First-principles data

Rb2Zr(IO3)6 (R-3) | r²SCAN shifted to the HSE06 gap | static refractive index n(0): 1.95 | high-frequency dielectric constant ε_∞: 3.80 | real part of the complex refractive index at 589 nm: 2.00 | long-wavelength birefringence: 0.083 | birefringence at 589 nm: 0.087 | Abbe coefficient: 26
Rh2PdSi2 (P4/mbm) | r²SCAN | ħω_p: 4.57 eV | v_F,rms: 5.32 ×10⁵ m/s | product of electrical resistivity ρ and carrier mean free path λ: 13.5 ×10⁻¹⁶ Ω m² | minimum plasma frequency: 3.94 eV | largest principal value of ω_p: 5.62 eV | electrical resistivity times electron mean free path (ρ·λ) for transport along the best axis: 9.41 ×10⁻¹⁶ Ω m²
HfTa2N (P4/nmm) | r²SCAN | mean atoms-in-molecules (AIM) basin volume for Hf: 12.4 Å3 | mean atoms-in-molecules (AIM) basin volume for Ta: 18.0 Å3 | mean atoms-in-molecules (AIM) basin volume for N: 12.0 Å3
Fe6IrGa (R-3m) | r²SCAN | bulk modulus B: 180 GPa
Cu2ZnSnTe3Se (Cm), 119Sn Mössbauer spectroscopy | r²SCAN+rVV10 | isomer shift (IS) at the Sn site relative to CaSnO3 or SnO2: 2.05 mm/s | ΔE_Q(Sn): -0.23 mm/s | main component V_zz of the EFG tensor at Sn: 2.60 ×10²¹ V/m² | (V_xx − V_yy)/V_zz at the Sn site: 0.65
AcCoSn2 (Cmcm) | r²SCAN | ħω_p: 1.64 eV | v_F,rms: 2.88 ×10⁵ m/s | product of electrical resistivity ρ and carrier mean free path λ: 62.2 ×10⁻¹⁶ Ω m² | minimum plasma frequency: 1.08 eV | largest principal value of ω_p: 2.14 eV | electrical resistivity times electron mean free path (ρ·λ) for transport along the best axis: 39.6 ×10⁻¹⁶ Ω m²
AgCrO4 (C2/m) | r²SCAN+rVV10 shifted to the HSE06 gap | refractive index along the b axis at 589 nm: 3.90 | refractive index n at 29° from [100] (λ = 589 nm): 2.42 | n(589 nm) at 55° from c: 2.91
BaHfZnAs3 (P21/m) | r²SCAN+rVV10 | shortest Zn–As distance: 2.46 Å | shortest Hf–As distance: 2.68 Å | shortest Ba–As distance: 3.24 Å
In2AlF6 (C2/m) | r²SCAN | E_form: -2.95 eV atom⁻¹
TmTiO3Cl (C2/m) | r²SCAN | mean Bader effective charge Q_B of Tm: 2.21 e | mean Bader effective charge Q_B of Ti: 2.34 e | mean Bader effective charge Q_B of O: -1.26 e | mean Bader effective charge Q_B of Cl: -0.77 e
Ca6BiO8 (Fm-3m) | r²SCAN | main component V_zz of the EFG tensor at Ca: 1.32 ×10²¹ V/m² | (V_xx − V_yy)/V_zz at the Ca site: 0.47 | size of the Ca NMR quadrupolar coupling C_Q: 1.31 MHz | highest Ca NQR frequency: 0.273 MHz | main component V_zz of the EFG tensor at Bi: 0.00 ×10²¹ V/m²
Ca2Pd5Au12 (R-3m) | r²SCAN | average interband dielectric loss factor ε″ over the 800–2500 nm band: 26
C3H5N5 (P21/c) | r²SCAN+rVV10 shifted to the HSE06 gap | refractive index along the b axis at 589 nm: 1.59 | n(589 nm) at 47° from c: 1.79 | refractive index n at 37° from [100] (λ = 589 nm): 2.08
Na3ThF7 (Cm) | r²SCAN shifted to the HSE06 gap + spin-orbit coupling | refractive index n at 22° from [100] (λ = 589 nm): 1.40 | refractive index along the b axis at 589 nm: 1.41 | n(589 nm) at 13° from c: 1.41
SrPdCuP2 (I-4m2) | r²SCAN | ħω_p: 4.36 eV | v_F,rms: 7.40 ×10⁵ m/s | product of electrical resistivity ρ and carrier mean free path λ: 19.2 ×10⁻¹⁶ Ω m² | minimum plasma frequency: 4.29 eV | largest principal value of ω_p: 4.49 eV | electrical resistivity times electron mean free path (ρ·λ) for transport along the best axis: 17.9 ×10⁻¹⁶ Ω m²
MnAu3Zn2 (P4/mmm) | r²SCAN | μ_0M_s: 0.53 T | spin polarisation at the Fermi level: -15 %